Computed values

Q: What does rigid-ion Morse (force field) give for rutile SnO2 in P42/mnm (+3.6% shear strain between [001] and [100])?
A: The E(ε) − E(0) is 6.067 meV per atom and the shear component of the stress tensor is 4.507 GPa.